With r2SCAN on r2SCAN+rVV10 geometries, we obtain for a Cl atom (in Cl2Zr; bonded to Zr) of reacted ZrCl4 (split into Cl2Zr (on N and Si) and 2 × Cl (on Si)) on clean (10-10) surface of β-Si3N4 (at a coverage of 0.76/nm²) (remark: other products may be lower) a Q_Bader of Cl (ground state) of -0.61 e, a Bader charge of Cl with the core hole (hole charge included) of 0.09 e and an extra electrons in the adsorbate's Bader volumes with the core hole relative to the ground state (overestimate of charge transfer) of 0.36.